Calculations on the reaction Si-C + HF → Si-F + H-C of one molecule with one Si-C bond in hydrogenated amorphous silicon carbonitride (a-SiCN:H, 39 at.% H, Si36N22C28H54 cell) (for cleavage of one typical Si–C bond of length 1.91 Å, Si center bound to 1 N and 3 C, departing C bound to 4 Si, angles at C of 99°, 102° and 108° to the bond) with rev-vdW-DF2 on r2SCAN+rVV10 geometries (remark: not checked against measurements; the glass is a bond-switching model) yield an energy of the molecule beside the bond before it reacts (relative to the free gas and the empty glass) of -0.36 eV. With PBE0-D3(BJ) on r2SCAN+rVV10 geometries, we obtain for the reaction Si-CH3 + HF → Si-F + CH4 of one molecule with one Si-CH3 bond in porous organosilicate glass (SiCOH) with two methyl groups to three Si (modelled as Si27C18O45H54) (at one 1.84 Å bond picked as typical, with the attacked Si bonded to 3 O and 1 C, and the leaving C to 3 H and 1 Si at angles of 110°, 111° and 112° to the bond) (remark: not checked against measurements; the glass is a bond-switching model) an energy of the molecule beside the bond before it reacts (relative to the free gas and the empty glass) of -0.46 eV.